DFT results

* CsK₃Tl₂Cl₆ in C2/m, no. 12: r2SCAN+rVV10 6p orbital population per Tl atom (occupied states) 0.7, 3p orbital population per Cl atom (occupied states) 5.7, band center ε_3p − E_VBM of occupied Cl states -1.26 eV
* YAgGa3 in I4mm: DFT (r2SCAN) EFG Vzz (Y) 4.84 ×10²¹ V/m², ηQ(Y) 0.00, EFG Vzz (Ag) -4.58 ×10²¹ V/m², ηQ(Ag) 0.00
* Mg₄CuIn in C2/c, no. 15: DFT (r2SCAN) 3d orbital population per Cu atom (occupied states) 9.8, band center ε_3d − EF of occupied Cu states -3.46 eV, 5s orbital population per In atom (occupied states) 1.7, band center ε_5s − EF of occupied In states -5.72 eV, 5p orbital population per In atom (occupied states) 3.7, band center ε_5p − EF of occupied In states -2.46 eV
* Sr₃Zn₂In₂ in C2/m, no. 12: DFT (r2SCAN) (remark: metallic, and in good metals electrons carry most of the heat) ratio of bulk modulus to shear modulus 2.70, longitudinal speed of sound 3.15 km s⁻¹, transverse wave speed cT 1.57 km s⁻¹, average sound velocity 1.76 km s⁻¹, θD 167 K, minimum lattice contribution to the thermal conductivity 0.35 W m-1 K-1